First-principles data

At the ωB97X-D3(BJ) level, vapor-phase H2 addition to VOCl3 producing VH(OH)Cl3 shows a partial charge on the product's vanadium atom (Hirshfeld scheme) of 0.39 e.
According to ωB97X-D3(BJ), vapor-phase HCl addition to VOCl3 producing V(OH)Cl4 has a partial charge on the product's vanadium atom (Hirshfeld scheme) of 0.40 e.
At the ωB97X-D3(BJ) level, the insertion VOCl3(g) + SiH2(g) → VO(SiH2Cl)Cl2(g) (remark: a species has a lower, rearranged form) shows a partial charge on the product's vanadium atom (Hirshfeld scheme) of 0.38 e and a partial charge on the product's silicon atom (Hirshfeld scheme) of 0.28 e.
According to ωB97X-D3(BJ), the gas-phase insertion VCl4 + SiH2 → V(SiH2Cl)Cl3 has a partial charge on the product's vanadium atom (Hirshfeld scheme) of 0.27 e and a partial charge on the product's silicon atom (Hirshfeld scheme) of 0.24 e.